Crystal  Symmetry  Theory  Calculated E_gap [eV]
TiSi39C40  Pm, #6  HSE06 hybrid DFT  2.4